Calculated properties

Task: estimate the r2SCAN meta-GGA result for a Zn atom (bonded to 4 O; 3.60 Å from the defect) at interstitial H (charge -1; as a hydroxyl; nearest metals Zn at 2.3 Å, Zn at 2.5 Å, Ga at 2.6 Å, Ga at 2.6 Å and Zn at 2.7 Å) in amorphous In-Ga-Zn-O (In:Ga:Zn = 1:3:6) (remark: not checked against measurements; a learned potential made the glass; it may ionize in a larger cell; metals trap two of the electrons, and in HSE06 such forms are almost never as stable as charge +1; without the cell's charged background, about 0.2 eV higher per unit of positive charge; with the core hole its sign may differ).
Answer: Zn 1s binding energy shift in the initial-state approximation, relative to the Zn mean in the pristine film 0.21 eV and initial-state ΔBE(Zn 1s) vs. the same atom without the defect -0.23 eV

Task: estimate the ωB97M-V/SMD//B3LYP-D4 result for the aqueous oxidation of the Si-Si bond of Si(OSiH3)(SiH3)(OH)-SiH3 (a cluster model of silicon with oxygen) by peracetic acid (3 additional explicit water molecules, 1 M etchant, stepwise oxidation) (remark: this method missed its lab check; no saddle was found, so a constrained structure stands in for it).
Answer: electronic energy ΔE of the first TS (formation of the silicon-oxygen bond) with the isolated reactants as zero -3.0 kJ/mol

Task: estimate the PBEsol on rescaled r2SCAN geometries result for an unsupported nanowire of diameter 1.58 nm with its axis along [110], made of cubic TiN (Fm$\bar{3}$m, #225) (62 atoms/cell, cell formula Ti$_{31}$N$_{31}$) (remark: this method missed its lab check on elements' work functions).
Answer: electron work function 4.10 eV

Task: estimate the HSE06 hybrid DFT result for Si on Zr's site next to Sr on Zr's site in monoclinic ZrO2 (P21/c) (charge -1, spin 1/2, about C1 symmetry, nucleus: Si with 4 O at 1.62 to 1.69 Å, part of the defect, 3.07 Å from the atom with the most spin) (remark: this charge is never the stable one).
Answer: spin-up minus spin-down electron count in the atom's Voronoi cell -0.002 electrons, net s-electron spin within the atom's projector augmented-wave sphere -0.001 electrons, p-orbital spin population in the atom's PAW sphere -0.002 electrons and d contribution to the site's PAW-sphere spin magnetisation 0.001 electrons

Task: estimate the RPBE//rev-vdW-DF2 result for SiH$_2$Cl$_2$* dissociation to SiHCl$_2$* + H* on the Co/Si termination of CoSi(100), Cp-precovered at 1.9 nm⁻² (in-plane cell area 1.56 nm²) (remark: not checked against measurements).
Answer: surface reaction energy ΔE, each adsorbate in its own cell 0.08 eV

Task: estimate the binary-encounter-Bethe (BEB) theory on G0W0 levels//ωB97X-D3(BJ) result for gaseous AlMe2(tBu) (name: (tert-butyl)dimethylaluminium) (remark: this method missed its lab check).
Answer: maximum total electron-impact ionization cross section 22.1 Å²

Task: estimate the DFT (PBEsol) result for amorphous Ir35Ti65 (melt-quenched) (remark: a learned potential made the glass).
Answer: density of states at the Fermi level 1.1 states/(eV atom)

Task: estimate the r2SCAN meta-GGA result for copper segregated at the Mo(110)∥Ti(0001) coincidence interface (substitution on the most open Mo site at one solute atom per 1.05 nm², 15:14 surface-cell supercell, twisted 0.4°, Ti strained by 1.4% and -0.6%) (remark: not checked against measurements; an idealized interface, with no sites tried inside the Ti; the partner has distorted; may depend strongly on the coverage).
Answer: segregation energy relative to a substitutional site in bulk Mo (negative = favorable segregation) -0.34 eV

Task: estimate the PBEsol ΔSCF on r2SCAN geometries result for Si$_\text{La}$-N$_\text{O}$ in hexagonal La$_2$O$_3$ (P$\bar{3}$m1, #164) (charge +2, on the O site with 4 La at 2.37 to 2.45 Å, atom: N with 1 O at 1.54 Å, 1 Si at 1.77 Å and 2 La at 2.61 to 2.66 Å, part of the defect) (remark: such values missed their lab check).
Answer: N 1s XPS chemical shift vs. N on the O site (q = -1) 3.26 eV

Task: estimate the transition-state theory on r2SCAN+rVV10 result for the etch step (*C)2(*CH)CH + H2O(g) → (*C)2(*CH)C(OH) + H2(g) (H2O replacing H) on diamond(100)-(2×1), with one H on each dimer atom (simulation cell of 1.01 nm²) (remark: this method missed its lab check on barriers).
Answer: log10(r/s⁻¹) for barrier crossing per vacant site from the gas at 1 Torr and 25 °C -64.3, log10(r/s⁻¹) for barrier crossing per vacant site from the gas at 1 Torr and 250 °C -34.6, log10(r/s⁻¹) for barrier crossing per vacant site from the gas at 1 Torr and 600 °C -18.5 and log10 of the elementary-step rate constant in s⁻¹ from the adsorbed state at T = 25 °C -58.5

Q: What does r2SCAN meta-GGA give for Mn$_\text{Ga}$-Be$_\text{Ga}$ in hexagonal GaN (charge +1, Cs symmetry, local vibrational mode: the 2nd highest of 3 found about its light atoms, in a phonon gap)?
A: The mode kinetic energy fraction on the defect Be is 0.25, the proportion of the vibrational mode's kinetic energy carried by an N neighbour 1.74 Å away from the Be of the defect (greater share of 2 such neighbours) is 0.24, the fraction of the mode's kinetic energy on one N atom 1.75 Å from the defect Be atom is 0.24, the kinetic energy distribution (KED) fraction for one nitrogen atom in the vicinity of the defect is 0.03, the mode kinetic energy fraction on N at 1.74 Å from the defect Be atom (lower value of 2 such neighbors) is 0.02 and the tilt of the defect Be atom's oscillation direction away from the c-axis is 90 deg.

Q: What does r2SCAN meta-GGA give for an O atom (neighbours Ga at 1.87 Å (which has 6 O), In at 2.08 Å (6 O), In at 2.12 Å (5 O); 3.84 Å from the defect) at an O vacancy (charge +2; the missing O was bonded to 2 In and 2 Zn; nearest metals In at 1.8 Å, Zn at 2.0 Å, Zn at 2.3 Å, In at 3.0 Å and Ga at 3.3 Å) in amorphous In-Ga-Zn-O (In:Ga:Zn = 2:3:1) (remark: not checked against measurements; a learned potential made the glass; without the cell's charged background, about 0.2 eV higher per unit of positive charge; with the core hole its sign may differ)?
A: The O 1s binding energy shift in the initial-state approximation, relative to the O mean in the pristine film is -0.66 eV and the initial-state ΔBE(O 1s) vs. the same atom without the defect is -0.65 eV.

Q: What does r2SCAN+rVV10 give for the Nb$_\text{As}$ defect in α-As$_2$Te$_3$ (C2/m, #12) (4i site, CN = 6 (Te), mean d = 2.87 Å) (remark: the spin is unsure)?
A: The number of unpaired electrons per defect of charge +2 is 0.0, the number of unpaired electrons per defect of charge +1 is 1, the number of unpaired electrons per defect of charge -2 is 0.0 and the local magnetic moment on the Nb atom in charge state +1, within its PAW sphere is 0.74 Bohr magnetons.

Q: What does RPBE//rev-vdW-DF2 give for the reaction HfCpNCl* → HfCpCl* + N* on Hf/N-terminated HfN(100) (remark: this method puts whole depositions too far uphill)?
A: The surface reaction energy ΔE, each adsorbate in its own cell is 2.11 eV.

Task: estimate the rev-vdW-DF2 result for the band of the antisymmetric deformation of CH3 bonded to O (2 modes per cell) at the reacting site after the step O-HfCl3* + MeOH → O-HfCl2(OMe)* + HCl (earlier: HfCl4 binds at O-H and loses Cl as HCl) on OH-terminated α-cristobalite SiO$_2$(101) with 4.9 single Si-OH groups per nm² (in-plane cell area of 1.6 nm²) (remark: not checked against measurements; the product may have lower forms).
Answer: out-of-plane IR intensity per cell 4.7 km/mol

Task: estimate the r2SCAN+rVV10 result for the WSSe/WSSe bilayer (AbA BcB, bottom layer S-W-Se, top layer Se-W-S, both read upward) (out-of-plane pressure of 4 GPa, stacking labeled bottom to top, anions in uppercase) (remark: not checked against measurements).
Answer: calculated VBM–CBM gap 1.4 eV

Q: What does r2SCAN+rVV10 give for pyridine adsorbed on fluorinated rutile GeO2(110), with 5.6 terminal F and 5.6 bridging F per nm² (molecular adsorbate, areal density 0.93 nm⁻²) (remark: the gap nearly closes, so it's sensitive to the cell and method)?
A: The Q$_{Bader}$(adsorbate), net is 0.13 e and the vacuum energy level shift on adsorption is -0.50 eV.

Task: estimate the LAK on r2SCAN geometries result for an O atom (bonded to 3 Ga; 2.59 Å from the defect) at an O vacancy holding one H (charge -1; as H on metal; the missing O was bonded to 1 In and 2 Ga; nearest metals Ga at 1.6 Å, In at 1.7 Å, Ga at 2.1 Å, Ga at 3.2 Å and Ga at 3.8 Å) in amorphous indium-gallium oxide (1:2 In:Ga) (remark: such values missed their lab check; a learned potential made the glass; metals trap two of the electrons, and in HSE06 such forms are almost never as stable as charge +1).
Answer: nuclear quadrupole coupling constant C_Q of ¹⁷O 4.87 MHz

Q: What does r2SCAN-D4/SMD//B3LYP-D4 give for the aqueous oxidation of the Ga-As bond of Ga(OH)2(H2O)-AsH2 (a cluster model of GaAs) by H2O2 with H3O⁺ (3 further explicit waters, etchant at 1 mol/L, its parts already together, multistep oxidation) (remark: this method missed its lab check; includes the metal's uptake of water; the metal may hold too few waters)?
A: The Gibbs free energy of the first transition state (Ga-O bond formation and H transfer) relative to the separated reactants at 25 °C is -2.7 kJ/mol, the ΔG(separated reactants → intermediate) at 25 °C, with the bond still intact and a new ligand other than water on the metal is -40.7 kJ/mol and the Gibbs energy of the second transition state relative to the separated reactants (Ga-O forms, As-O forms, Ga-As breaks, O-O breaks and 2 H transfers, 25 °C) is 16.4 kJ/mol.

Task: estimate the r2SCAN+rVV10//rev-vdW-DF2 result for the reaction Ru(dmpd)2* + O* → Ru(CH3C(CH)CHC(CH2)CH3)(dmpd)* + OH* on Ru(0001) precovered with 5.0 O per nm² (1.59 nm² cell, dmpd: 2,4-dimethylpentadienyl) (remark: the same calculation in rev-vdW-DF2 missed its lab check on clean surfaces' barriers; the clean surface's cell may differ in width).
Answer: E$_{TS}$(covered) − E$_{TS}$(clean), both relative to the gas phase 0.40 eV

Q: What does HSE06 on r2SCAN geometries give for an extra Ni atom in amorphous SiOₓ with x = 1.5 (Fermi level at mid-gap) (remark: not checked against measurements; the glass is a bond-switching model)?
A: The ground-state charge state is 0.00 e.

Q: What does B3LYP-D4/C-PCM give for the reaction intermediate for In–P bond cleavage by OH⁻ in the InP cluster model In(OH)$_2$(H$_2$O)-PH$_2$ in aqueous solution (3 further explicit waters, etchant at 1 mol/L, hydrolysis; at this point: with the bond broken and no new group other than water on the metal)?
A: The In(central)–P(leaving) bond length is 4.240 Å.

Q: What does HISS give for an H interstitial defect near the Al$_2$O$_3$–In$_{0.5}$Ga$_{0.5}$As(110) interface (0.2 Å into the amorphous Al2O3 from interface 2, the lower (110) face of In0.5Ga0.5As against Al2O3, bonded to 1 As at charge +1, bonded to 1 Al + 1 Ga at charge -1, Fermi level at the VBM of In0.5Ga0.5As, against H2 molecules) (remark: one site in one model; the H stays a proton, with its electrons on the stack's own atoms; not checked against measurements)?
A: The formation energy (q = 0) is 0.72 eV.

Task: estimate the r2SCAN meta-GGA result for an O atom (neighbours Zn at 2.08 Å (which has 4 O), In at 2.11 Å (4 O), In at 2.11 Å (5 O), In at 2.35 Å (6 O); 1.98 Å from the defect) at an O vacancy (charge +2; the missing O was bonded to 2 In and 2 Zn; nearest metals Zn at 2.1 Å, In at 2.3 Å, In at 2.3 Å, Zn at 2.4 Å and Zn at 3.5 Å) in amorphous In-Ga-Zn-O (In:Ga:Zn = 2:1:3) (remark: not checked against measurements; a learned potential made the glass; without the cell's charged background, about 0.2 eV higher per unit of positive charge; with the core hole its sign may differ).
Answer: O 1s binding energy shift in the initial-state approximation, relative to the O mean in the pristine film 0.20 eV and initial-state ΔBE(O 1s) vs. the same atom without the defect 0.59 eV